First-principles data

wurtzite GaN with Mg on 16.7% of the cation sites and Hf on 16.7% of the cation sites, stress-free, one quasi-random Ga32Mg8Hf8N48 cell by DFT (LDA) (remark: not checked against measurements) => static permittivity perpendicular to c (at fixed strain) 10.48, static permittivity along c (at fixed strain) 12.75
Sr/Zr co-substituted wurtzite AlN with cation-site fractions of 4.17% Sr and 4.17% Zr, fully relaxed, single Al44Sr2Zr2N48 SQS by DFT (r2SCAN) => static permittivity perpendicular to c (at fixed strain) 8.55, static permittivity along c (at fixed strain) 11.12
Gd-doped wurtzite AlN with Gd on 33.3% of cation sites, (0001) layer biaxially strained by -2%, one Al32Gd16N48 quasirandom cell, no configurational averaging by DFT (LDA) (remark: not checked against measurements) => static permittivity perpendicular to c (at fixed strain) 11.33, static permittivity along c (at fixed strain) 13.15
wz-ZnO with Mg on 50% of all cation sites, added plane by plane to adjacent (0001) layers, supercell of Zn24Mg24O48, σij = 0 for all components by DFT (r2SCAN) (remark: not checked against measurements) => static permittivity perpendicular to c (at fixed strain) 6.97, static permittivity along c (at fixed strain) 7.65